{"formula": "Ta2Nb3Al", "sg": "Cmmm", "xc": "r2SCAN meta-GGA", "absorptive part of the interband relative permittivity at 0.5 eV": 120, "absorptive part of the interband relative permittivity at 0.75 eV": 65, "absorptive part of the interband relative permittivity at 1 eV": 44, "absorptive part of the interband relative permittivity at 1.25 eV": 35, "absorptive part of the interband relative permittivity at 1.5 eV": 36, "absorptive part of the interband relative permittivity at 2 eV": 26}
{"formula": "Mg3Ni2Sn3", "sg": "Cmcm", "xc": "r2SCAN meta-GGA", "absorptive part of the interband relative permittivity at 0.5 eV": 62, "absorptive part of the interband relative permittivity at 0.75 eV": 33, "absorptive part of the interband relative permittivity at 1 eV": 29, "absorptive part of the interband relative permittivity at 1.25 eV": 26, "absorptive part of the interband relative permittivity at 1.5 eV": 20, "absorptive part of the interband relative permittivity at 2 eV": 19}
{"formula": "SrNi5Sb3", "sg": "Cmcm", "xc": "r2SCAN meta-GGA", "absorptive part of the interband relative permittivity at 3 eV": 6.8, "absorptive part of the interband relative permittivity at 5 eV": 7.0}
{"formula": "ScHfZrRh", "sg": "P4mm", "xc": "r2SCAN meta-GGA", "absorptive part of the interband relative permittivity at 0.5 eV": 69, "absorptive part of the interband relative permittivity at 0.75 eV": 49, "absorptive part of the interband relative permittivity at 1 eV": 35, "absorptive part of the interband relative permittivity at 1.25 eV": 32, "absorptive part of the interband relative permittivity at 1.5 eV": 27, "absorptive part of the interband relative permittivity at 2 eV": 20}
{"formula": "AgCd2Mg", "sg": "Pmmn", "xc": "r2SCAN meta-GGA", "absorptive part of the interband relative permittivity at 3 eV": 7.6, "absorptive part of the interband relative permittivity at 5 eV": 1.3}
{"formula": "NbRhTa14", "sg": "Cmmm", "xc": "r2SCAN meta-GGA", "absorptive part of the interband relative permittivity at 3 eV": 15, "absorptive part of the interband relative permittivity at 5 eV": 14}
{"formula": "YPt7Sb2P2", "sg": "I4/mmm", "xc": "r2SCAN meta-GGA", "absorptive part of the interband relative permittivity at 3 eV": 14, "absorptive part of the interband relative permittivity at 5 eV": 7.2}
{"formula": "CuNSc2", "sg": "Cmcm", "xc": "r2SCAN meta-GGA", "absorptive part of the interband relative permittivity at 3 eV": 7.3, "absorptive part of the interband relative permittivity at 5 eV": 6.6}